Simulation summary

formula, space group, method, lowest optical phonon frequency at Γ (imaginary shown as negative) [cm-1]
Mo₂CuRuNi₂Ga₂, C222, PET-OMat-S (machine-learned potential), 71.75
Sr₂HgP₂, I4/mmm, BLYP, 46.36
Ti₂PtAl₅, Cmmm, PET-MAD-S 1.6 (machine-learned potential), 100.9
TiRu₂PtAl₂, Cmmm, r²SCAN, 115.8